Relaxed structures from a DFT study of interstitial O near the interface of amorphous HfO2 on amorphous Al2O3

They can include metastable forms and reference structures, such as a clean host or a free molecule. Learned potentials proposed many of the starting structures, and made any amorphous part.

A periodic cell (Al52Hf40O159, charge -1, net moment 1 μB), relaxed in r2SCAN:
251
Lattice="11 0 0 0 11 0 0 0 23.3476" pbc="T T T"
Al 7.789 5.75 0.001
Al 3.313 7.174 0.006
O 0.764 4.53 0.151
Hf 0.052 6.565 0.252
Hf 1.197 9.511 0.327
Hf 4.707 2.328 0.441
O 2.428 0.179 0.524
O 9.681 3.095 0.513
O 3.763 5.465 0.517
O 7.116 7.264 0.653
Hf 8.177 1.86 0.814
Hf 4.513 10.005 0.955
Hf 8.059 8.961 1.083
O 1.752 7.616 1.156
O 10.037 8.228 1.155
O 4.425 7.838 1.315
O 8.596 10.994 1.472
O 7.488 4.972 1.592
O 0.998 1.947 1.677
Hf 5.361 5.84 1.843
O 6.307 9.843 1.797
O 4.396 1.177 2.008
O 5.069 3.778 1.959
O 10.19 5.642 2.017
Hf 0.073 3.777 2.151
O 0.875 9.866 2.34
O 7.045 1.768 2.603
O 3.435 9.939 2.636
Hf 2.345 0.727 2.755
O 1.645 4.418 3.041
Hf 2.884 7.998 3.052
Hf 10.649 8.355 3.149
O 8.424 9.04 3.168
Hf 8.428 5.254 3.338
O 3.894 6.282 3.31
Hf 7.362 10.901 3.379
O 9.538 3.469 3.525
O 6.587 6.454 3.489
Hf 5.275 2.63 3.655
O 1.16 7.193 3.677
O 3.465 1.829 4.135
O 9.401 6.959 4.173
O 7.077 3.957 4.339
O 1.24 0.852 4.434
O 8.955 0.559 4.48
O 4.491 4.222 4.609
Hf 2.589 5.159 4.613
Hf 7.438 7.926 4.724
O 6.337 9.738 4.723
O 3.179 8.524 4.94
O 10.742 9.162 4.975
O 6.44 1.53 5.115
Hf 8.376 2.502 5.053
Hf 10.753 0.107 5.489
O 1.883 3.503 5.559
Hf 5.688 5.543 5.643
O 7.722 6.04 5.755
O 5.734 7.571 5.852
O 4.153 0.231 6.043
O 1.271 6.04 6.023
Hf 4.602 9.252 6.022
Hf 2.62 1.621 6.1
O 10.006 5.049 6.106
Hf 10.472 7.156 6.079
O 10.265 2.085 6.192
O 8.56 8.577 6.222
O 3.773 5.879 6.435
O 1.396 0.003 6.821
O 8.055 3.15 6.909
O 4.316 2.778 6.986
Hf 0.586 4.08 6.997
Hf 5.622 1.201 7.159
O 0.864 8.196 7.294
O 9.874 10.605 7.408
O 7.7 0.79 7.472
O 6.235 4.989 7.515
Hf 8.389 5.084 7.488
Hf 2.481 6.931 7.642
Hf 7.899 9.805 7.581
O 5.854 10.074 7.674
O 1.581 2.4 7.82
O 3.663 8.659 7.831
O 9.571 6.881 7.859
Hf 9.376 1.784 8.101
O 10.021 3.785 8.427
O 1.501 5.257 8.354
Hf 0.619 9.919 8.353
O 3.84 0.72 8.619
Hf 4.866 4.011 8.654
O 5.972 2.292 8.883
O 4.088 5.894 9.303
O 10.97 0.806 9.355
O 8.345 9.188 9.362
Hf 4.278 9.866 9.414
O 8.323 5.464 9.532
Hf 2.229 1.621 9.585
O 3.137 3.501 9.668
O 2.104 10.298 9.738
O 2.038 7.259 9.836
Hf 9.373 7.298 9.869
O 10.908 8.707 9.911
O 8.768 2.163 9.983
O 5.793 8.398 10.016
Hf 2.13 5.224 10.273
O 5.859 10.903 10.405
O 0.702 3.836 10.578
Hf 9.468 4.026 10.563
O 5.668 3.975 10.67
Hf 5.651 1.872 10.837
Hf 4.612 7.04 10.887
O 10.45 6.05 11.039
Hf 7.243 9.573 11.091
O 3.741 1.49 11.178
O 3.603 8.835 11.166
Hf 10.242 0.768 11.287
Hf 1.497 8.8 11.286
O 1.307 1.461 11.548
O 8.303 7.804 11.5
O 8.352 0.139 11.773
O 3.16 5.97 11.977
O 10.122 2.633 12.085
O 8.141 4.401 12.1
O 6.091 6.361 12.11
O 0.065 10.092 12.126
Al 0.824 3.164 12.217
Al 6.317 4.541 12.235
O 6.715 2.037 12.535
Al 2.793 1.239 12.69
Al 10.73 6.265 12.786
O 1.107 7.432 12.822
Al 7.441 7.25 12.995
O 6.784 9.056 13.007
O 0.564 4.739 13.129
Al 8.215 1.317 13.32
O 4.949 3.546 13.303
O 2.185 10.546 13.273
O 2.2 2.903 13.354
O 4.348 0.683 13.548
O 9.072 6.316 13.59
Al 2.77 6.644 13.625
O 9.896 0.715 13.71
Al 0.412 10.673 13.907
Al 5.633 1.782 14.036
Al 8.435 4.528 14.008
O 3.573 8.249 13.978
O 6.667 4.615 14.08
Al 3.668 10.091 14.246
O 8.71 2.799 14.316
O 7.011 0.552 14.472
O 4.352 5.908 14.479
Al 6.837 9.799 14.633
Al 1.514 4.119 14.674
O 6.763 7.268 14.751
O 0.903 1.21 14.96
Al 10.274 2.108 14.965
Al 5.192 4.458 15.05
Al 4.913 7.538 15.011
O 1.939 5.873 15.051
O 10.862 9.63 15.225
O 5.216 9.514 15.317
O 10.873 3.8 15.414
O 5.251 2.651 15.576
O 8.224 9.21 15.585
O 3.219 10.933 15.768
O 8.483 5.178 15.854
Al 8.21 7.323 15.88
Al 2.276 1.415 16.024
O 2.482 3.266 15.966
O 9.977 7.093 16.237
O 9.679 1.208 16.358
Al 9.317 10.419 16.368
Al 10.276 5.194 16.488
Al 0.063 8.456 16.518
O 4.242 7.336 16.664
Al 2.353 6.305 16.79
O 5.78 4.891 16.852
Al 4.36 10.317 17.031
O 1.633 7.946 17.158
Al 5.558 2.318 17.283
Al 7.528 4.699 17.284
O 0.799 5.529 17.345
O 7.278 2.87 17.439
O 7.328 7.186 17.454
O 8.009 0.005 17.608
Al 8.553 1.671 17.592
O 10.34 9.693 17.646
O 5.399 0.642 17.655
O 2.556 1.598 17.738
Al 2.58 3.433 17.772
Al 5.578 7.595 17.784
O 3.215 5.193 17.923
O 9.726 4.408 18.024
O 5.465 9.287 18.023
O 2.932 10.107 18.177
O 4.433 3.164 18.466
Al 4.92 4.976 18.46
Al 6.731 10.377 18.634
Al 2.117 8.686 18.686
O 1.24 3.547 18.968
Al 0.229 5.022 19.013
O 7.643 5.168 19.016
Al 2.704 0.538 19.239
O 9.182 2.07 19.159
O 5.319 6.585 19.169
Al 7.977 7.056 19.241
Al 10.697 10.397 19.236
O 0.867 0.664 19.518
O 9.675 7.036 19.543
O 7.558 8.951 19.461
Al 8.854 3.889 19.569
O 0.705 9.03 19.7
O 3.072 7.939 19.932
O 1.099 6.289 19.961
O 6.717 0.472 20.137
Al 1.014 2.314 20.209
O 2.764 1.988 20.325
O 5.376 4.463 20.29
Al 3.985 3.226 20.395
O 9.468 10.799 20.407
Al 8.285 1.312 20.54
Al 10.997 7.602 20.466
O 3.809 10.659 20.517
O 10.303 4.253 20.565
Al 2.686 6.332 20.763
O 7.859 3.09 20.851
Al 5.734 6.128 20.982
O 7.25 7.045 20.98
O 2.987 4.555 21.113
Al 3.993 8.91 21.134
Al 7.241 8.792 21.173
Al 5.292 0.346 21.271
O 5.079 2.28 21.439
Al 6.404 3.529 21.642
O 5.657 9.41 21.597
O 4.326 6.992 21.712
O 0.492 2.424 21.918
Al 9.545 10.651 22.149
O 0.089 8.124 22.187
O 8.495 1.049 22.318
Al 10.389 3.888 22.353
O 6.412 5.141 22.416
O 1.942 6.367 22.416
O 8.381 9.336 22.434
O 9.448 5.567 22.729
O 3.116 8.986 22.767
Al 2.511 4.586 22.89
O 0.081 10.976 22.901
O 5.178 0.436 23.049
O 2.836 2.826 23.234
Al 1.363 1.57 23.285
O 6.642 2.763 23.3

A periodic cell (Al52Hf40O159, charge -1, net moment 1 μB), relaxed in r2SCAN:
251
Lattice="11 0 0 0 11 0 0 0 23.3476" pbc="T T T"
Al 3.323 7.182 0
O 0.774 4.539 0.146
Hf 0.062 6.574 0.246
Hf 1.207 9.518 0.321
Hf 4.717 2.337 0.436
O 2.438 0.187 0.519
O 9.691 3.104 0.508
O 3.773 5.473 0.512
O 7.126 7.273 0.647
Hf 8.187 1.869 0.809
Hf 4.523 10.014 0.949
O 10.048 8.238 1.149
Hf 8.07 8.97 1.078
O 1.762 7.624 1.151
O 4.435 7.847 1.309
O 8.606 0.003 1.467
O 7.498 4.981 1.587
O 1.008 1.956 1.672
Hf 5.37 5.848 1.837
O 6.317 9.852 1.791
O 4.407 1.187 2.003
O 5.079 3.787 1.953
O 10.2 5.652 2.012
Hf 0.082 3.786 2.146
O 0.888 9.871 2.336
O 7.055 1.777 2.598
O 3.447 9.949 2.633
Hf 2.355 0.736 2.75
O 1.655 4.425 3.035
Hf 2.894 8.008 3.046
Hf 10.659 8.361 3.143
O 8.434 9.049 3.162
Hf 8.437 5.263 3.334
O 3.904 6.292 3.304
Hf 7.372 10.909 3.373
O 9.547 3.478 3.52
O 6.596 6.463 3.483
Hf 5.284 2.64 3.649
O 1.171 7.199 3.672
O 3.475 1.839 4.13
O 9.41 6.967 4.168
O 7.086 3.966 4.334
O 1.25 0.861 4.428
O 8.964 0.567 4.474
O 4.5 4.232 4.602
Hf 2.598 5.169 4.606
Hf 7.447 7.934 4.719
O 6.346 9.746 4.717
O 3.188 8.533 4.935
Hf 8.385 2.511 5.047
O 10.752 9.17 4.969
O 6.449 1.538 5.109
Hf 10.762 0.116 5.484
O 1.892 3.513 5.553
Hf 5.696 5.552 5.637
O 7.731 6.048 5.748
O 5.743 7.58 5.846
O 4.162 0.24 6.038
O 1.281 6.05 6.019
Hf 4.611 9.262 6.016
Hf 2.629 1.631 6.095
O 10.016 5.059 6.1
Hf 10.483 7.166 6.075
O 10.274 2.093 6.186
O 8.569 8.587 6.216
O 3.783 5.887 6.431
O 1.405 0.013 6.816
O 8.065 3.16 6.902
O 4.325 2.788 6.979
Hf 0.596 4.09 6.991
Hf 5.63 1.211 7.153
O 0.874 8.206 7.289
O 9.884 10.614 7.403
O 7.71 0.799 7.465
O 6.244 4.999 7.509
Hf 8.398 5.093 7.482
Hf 2.492 6.941 7.637
Hf 7.908 9.814 7.575
O 5.864 10.083 7.668
O 1.59 2.41 7.814
O 3.673 8.668 7.826
O 9.58 6.891 7.853
Hf 9.384 1.794 8.095
O 1.509 5.268 8.349
Hf 0.628 9.928 8.348
O 10.03 3.795 8.42
O 3.849 0.73 8.613
Hf 4.875 4.021 8.647
O 5.981 2.303 8.876
O 10.978 0.815 9.349
O 4.096 5.904 9.297
O 8.354 9.198 9.356
Hf 4.288 9.876 9.408
O 8.332 5.473 9.526
Hf 2.239 1.631 9.58
O 3.146 3.511 9.662
O 2.113 10.308 9.733
O 2.05 7.269 9.832
Hf 9.383 7.307 9.864
O 10.918 8.717 9.906
O 8.774 2.174 9.976
O 5.802 8.408 10.009
Hf 2.139 5.234 10.268
O 5.87 10.914 10.398
O 0.711 3.844 10.572
Hf 9.477 4.035 10.557
O 5.677 3.986 10.664
Hf 5.661 1.882 10.83
Hf 4.621 7.05 10.881
O 10.46 6.059 11.032
Hf 7.252 9.582 11.085
O 3.751 1.5 11.173
O 3.613 8.846 11.161
Hf 10.252 0.775 11.281
Hf 1.507 8.809 11.281
O 1.317 1.47 11.543
O 8.312 7.813 11.494
O 8.362 0.148 11.767
O 3.17 5.979 11.972
O 10.13 2.641 12.078
O 8.15 4.412 12.094
O 6.1 6.372 12.103
O 0.074 10.101 12.121
Al 0.832 3.172 12.211
Al 6.326 4.552 12.228
O 6.725 2.046 12.528
Al 2.803 1.248 12.684
Al 10.739 6.274 12.78
O 1.117 7.441 12.817
Al 7.45 7.26 12.989
O 6.793 9.066 13.001
O 0.572 4.748 13.124
Al 8.225 1.327 13.313
O 2.208 2.912 13.348
O 4.958 3.555 13.298
O 2.194 10.554 13.267
O 4.357 0.693 13.542
O 9.082 6.325 13.584
Al 2.78 6.653 13.62
O 9.906 0.724 13.704
Al 0.421 10.682 13.901
Al 5.643 1.791 14.029
Al 8.445 4.538 14.002
O 3.584 8.258 13.973
O 6.676 4.625 14.073
Al 3.677 10.101 14.241
O 8.72 2.809 14.31
O 7.021 0.562 14.465
O 4.362 5.916 14.474
Al 6.847 9.808 14.627
Al 1.523 4.127 14.669
O 6.773 7.277 14.745
O 0.913 1.219 14.955
Al 10.283 2.117 14.959
Al 5.203 4.467 15.045
O 1.95 5.882 15.046
Al 4.923 7.547 15.005
O 10.872 9.639 15.22
O 5.226 9.524 15.312
O 10.883 3.809 15.409
O 5.261 2.66 15.57
O 8.233 9.219 15.579
O 8.493 5.188 15.848
O 3.228 10.942 15.763
Al 8.22 7.332 15.874
Al 2.286 1.424 16.019
O 2.492 3.275 15.961
O 9.987 7.102 16.231
O 9.689 1.217 16.353
Al 9.327 10.428 16.363
Al 10.286 5.202 16.482
Al 0.073 8.465 16.512
O 4.252 7.346 16.659
O 5.791 4.9 16.847
Al 2.362 6.313 16.785
Al 4.371 10.326 17.024
O 1.643 7.955 17.153
Al 5.568 2.328 17.277
Al 7.54 4.707 17.279
O 0.808 5.537 17.339
O 7.288 2.879 17.434
O 7.339 7.196 17.449
O 8.02 0.013 17.603
O 5.409 0.651 17.65
Al 8.563 1.68 17.587
O 10.35 9.702 17.641
O 2.565 1.607 17.733
Al 2.59 3.442 17.766
Al 5.588 7.604 17.779
O 3.225 5.202 17.918
O 9.734 4.417 18.018
O 5.475 9.296 18.018
O 2.942 10.116 18.171
O 4.443 3.174 18.461
Al 4.93 4.985 18.454
Al 6.742 10.386 18.628
Al 2.127 8.695 18.68
O 1.249 3.557 18.962
Al 0.238 5.032 19.007
O 7.654 5.177 19.012
Al 2.715 0.547 19.233
O 9.192 2.079 19.154
O 5.329 6.594 19.164
Al 7.988 7.066 19.235
Al 10.707 10.406 19.23
O 0.878 0.672 19.513
O 9.687 7.044 19.537
O 7.569 8.96 19.456
Al 8.864 3.897 19.564
O 0.715 9.039 19.694
O 3.082 7.947 19.926
O 1.109 6.298 19.955
O 6.728 0.481 20.132
Al 1.024 2.323 20.203
O 2.775 1.997 20.32
O 5.386 4.471 20.285
Al 3.995 3.235 20.39
O 9.478 10.808 20.401
Al 8.295 1.321 20.535
Al 0.008 7.611 20.46
O 3.819 10.668 20.512
O 10.313 4.263 20.559
O 7.87 3.099 20.847
Al 2.696 6.34 20.757
Al 5.744 6.136 20.976
O 7.26 7.054 20.974
O 2.997 4.563 21.107
Al 4.003 8.919 21.129
Al 7.251 8.801 21.168
Al 5.302 0.354 21.266
O 5.089 2.29 21.434
Al 6.414 3.538 21.637
O 5.667 9.419 21.591
O 4.336 7.001 21.706
O 0.502 2.433 21.913
Al 9.556 10.66 22.144
O 0.099 8.133 22.181
O 8.506 1.058 22.312
Al 10.398 3.897 22.347
O 6.422 5.15 22.411
O 1.952 6.375 22.41
O 8.392 9.345 22.429
O 9.458 5.576 22.723
O 3.125 8.995 22.762
Al 2.521 4.595 22.884
O 0.092 10.985 22.897
O 5.187 0.446 23.043
O 2.845 2.834 23.228
Al 1.373 1.578 23.28
O 6.652 2.772 23.295
Al 7.799 5.759 23.344

A periodic cell (Al52Hf40O159), relaxed in r2SCAN:
251
Lattice="11 0 0 0 11 0 0 0 23.3476" pbc="T T T"
Al 7.797 5.728 0.031
Al 3.297 7.17 0.021
O 0.746 4.515 0.158
Hf 0.046 6.559 0.247
Hf 1.18 9.509 0.337
Hf 4.694 2.29 0.443
O 2.411 0.176 0.536
O 9.667 3.088 0.525
O 3.75 5.46 0.535
O 7.132 7.254 0.658
Hf 8.171 1.846 0.806
Hf 4.516 9.986 0.976
O 10.052 8.242 1.149
Hf 8.07 8.955 1.064
O 1.737 7.617 1.178
O 4.423 7.83 1.323
O 8.603 10.986 1.465
O 7.485 4.961 1.621
O 0.988 1.945 1.686
Hf 5.364 5.818 1.842
O 6.321 9.829 1.793
O 4.407 1.14 2.011
O 5.062 3.755 1.955
O 10.182 5.645 2.024
Hf 0.071 3.778 2.157
O 0.869 9.885 2.349
O 7.06 1.761 2.61
O 3.43 9.927 2.659
Hf 2.346 0.721 2.752
O 1.648 4.421 3.044
Hf 2.891 7.989 3.07
Hf 10.657 8.358 3.143
O 8.448 9.035 3.158
O 3.906 6.275 3.312
Hf 8.442 5.261 3.362
Hf 7.392 10.893 3.364
O 6.591 6.451 3.506
O 9.552 3.478 3.551
Hf 5.295 2.625 3.655
O 1.166 7.199 3.706
O 3.484 1.828 4.13
O 9.43 6.971 4.185
O 1.263 0.855 4.443
O 7.09 3.952 4.357
O 8.978 0.553 4.482
O 4.519 4.225 4.597
Hf 2.621 5.147 4.599
Hf 7.472 7.932 4.726
O 6.349 9.736 4.698
O 3.218 8.486 4.968
O 10.773 9.161 4.984
O 6.466 1.537 5.135
Hf 8.402 2.498 5.061
Hf 10.775 0.108 5.489
O 1.91 3.505 5.559
Hf 5.737 5.545 5.617
O 7.775 6.032 5.729
O 5.777 7.572 5.872
O 1.351 6.052 6.036
Hf 4.652 9.267 6.001
O 4.181 0.241 6.058
Hf 2.643 1.622 6.087
O 10.077 5.083 6.126
Hf 10.555 7.179 6.073
O 10.301 2.078 6.19
O 8.577 8.611 6.22
O 3.836 5.829 6.478
O 1.434 0.017 6.824
O 8.128 3.174 6.918
O 4.352 2.794 6.954
Hf 0.657 4.125 7.009
Hf 5.669 1.219 7.151
O 0.937 8.208 7.309
O 9.925 10.619 7.431
O 7.753 0.81 7.468
O 6.306 5.009 7.503
Hf 8.442 5.112 7.48
Hf 2.58 6.954 7.64
Hf 7.943 9.824 7.593
O 5.901 10.102 7.663
O 1.629 2.428 7.831
O 3.724 8.694 7.831
O 9.612 6.927 7.852
Hf 9.434 1.791 8.092
O 10.102 3.799 8.426
O 1.505 5.346 8.394
Hf 0.678 9.935 8.357
O 3.897 0.781 8.641
Hf 4.89 4.023 8.563
O 6.024 2.348 8.86
O 4.152 5.899 9.285
O 0.037 0.83 9.38
O 8.422 9.226 9.381
Hf 4.327 9.925 9.394
O 8.395 5.473 9.542
Hf 2.259 1.655 9.6
O 3.208 3.519 9.655
O 2.158 10.348 9.735
O 2.269 7.324 9.901
Hf 9.457 7.329 9.861
O 0.016 8.691 9.923
O 8.857 2.179 9.993
O 5.83 8.446 10.009
Hf 2.228 5.239 10.267
O 5.939 10.941 10.364
Hf 9.642 4.04 10.505
O 0.826 3.816 10.588
O 5.668 3.977 10.68
Hf 5.678 1.882 10.829
Hf 4.554 7.146 10.849
O 10.552 6.057 11.01
Hf 7.294 9.601 11.079
O 3.785 1.516 11.216
O 3.676 8.974 11.21
Hf 10.276 0.821 11.306
Hf 1.565 8.895 11.331
O 8.41 7.857 11.509
O 1.36 1.472 11.608
O 8.377 0.194 11.812
Al 6.6 4.769 11.864
O 8.32 4.486 12.043
O 3.21 5.964 11.986
O 6.174 6.479 11.996
O 10.204 2.691 12.084
O 0.082 10.126 12.13
Al 0.913 3.183 12.253
O 6.612 1.986 12.595
Al 2.832 1.217 12.711
Al 10.75 6.297 12.768
O 1.134 7.463 12.801
Al 7.495 7.328 12.973
O 6.841 9.088 13.009
O 0.608 4.779 13.138
O 2.223 10.469 13.247
Al 8.222 1.322 13.337
O 2.297 2.963 13.403
O 4.352 0.651 13.594
O 9.082 6.334 13.601
Al 2.726 6.644 13.602
O 9.974 0.764 13.719
O 6.586 4.474 13.672
O 3.661 8.165 13.924
Al 0.462 10.68 13.926
Al 8.425 4.52 13.966
Al 5.675 1.665 14.2
Al 3.714 10 14.241
O 8.738 2.811 14.297
O 5.809 3.541 14.424
O 4.26 5.732 14.477
O 7.073 0.529 14.556
Al 1.508 4.241 14.682
O 6.747 7.176 14.687
Al 6.847 9.761 14.658
O 1.06 1.265 14.976
Al 10.344 2.097 14.989
Al 4.923 7.359 14.964
O 1.852 6.015 15.069
O 10.863 9.62 15.218
O 5.242 9.466 15.324
O 10.931 3.786 15.449
Al 4.503 4.27 15.455
O 8.234 9.123 15.557
O 4.661 2.178 15.747
O 8.387 5.107 15.8
Al 8.185 7.247 15.846
O 3.188 10.751 15.775
Al 2.594 1.413 15.913
O 2.743 3.69 15.963
O 9.947 7.03 16.243
O 9.646 1.172 16.33
Al 9.29 10.376 16.344
Al 10.248 5.165 16.515
Al 0.032 8.422 16.509
O 4.215 7.25 16.617
Al 2.318 6.319 16.846
O 5.567 4.763 16.893
Al 4.316 10.197 17.058
Al 7.351 4.593 17.174
O 1.588 7.938 17.205
O 7.101 2.756 17.252
Al 5.376 2.179 17.389
O 0.79 5.484 17.366
O 7.262 7.098 17.397
Al 8.425 1.609 17.497
O 7.915 10.934 17.528
O 2.553 1.695 17.633
O 10.288 9.654 17.632
O 5.298 0.522 17.816
Al 2.522 3.518 17.831
Al 5.532 7.516 17.762
O 9.702 4.384 18.021
O 5.418 9.19 18.037
O 3.178 5.259 18.095
O 2.863 10.104 18.187
O 4.376 3.153 18.569
Al 4.895 4.947 18.596
Al 6.68 10.313 18.636
Al 2.045 8.693 18.732
O 7.525 5.048 18.904
O 1.185 3.544 18.999
Al 0.153 5.015 19.044
O 9.009 2.051 19.066
Al 2.678 0.559 19.193
O 5.339 6.575 19.198
Al 7.91 6.984 19.201
Al 10.656 10.401 19.202
O 0.831 0.677 19.444
O 7.551 8.894 19.429
Al 8.784 3.847 19.523
O 9.622 6.922 19.504
O 0.613 9.015 19.712
O 3.016 7.923 19.947
O 1.03 6.265 19.999
O 6.692 0.418 20.141
Al 0.97 2.296 20.218
O 2.717 1.964 20.317
O 5.323 4.468 20.376
O 9.441 10.826 20.376
Al 8.227 1.301 20.521
Al 3.928 3.202 20.462
Al 10.908 7.569 20.459
O 3.771 10.644 20.513
O 10.226 4.188 20.555
O 7.804 3.076 20.842
Al 2.63 6.312 20.77
Al 5.709 6.129 21.048
O 7.249 6.997 20.967
O 2.926 4.535 21.138
Al 7.231 8.755 21.149
Al 3.957 8.897 21.137
Al 5.264 0.306 21.265
O 5.052 2.254 21.458
O 5.639 9.368 21.56
Al 6.375 3.52 21.674
O 4.291 6.984 21.725
O 0.47 2.408 21.927
Al 9.528 10.651 22.12
O 0.036 8.086 22.174
O 8.479 1.047 22.303
Al 10.361 3.872 22.355
O 1.923 6.363 22.441
O 8.368 9.327 22.405
O 6.398 5.134 22.467
O 9.442 5.546 22.73
O 3.098 8.981 22.781
Al 2.493 4.579 22.919
O 0.067 10.956 22.879
O 5.166 0.397 23.043
O 2.826 2.813 23.241
Al 1.35 1.565 23.294
O 6.622 2.744 23.313
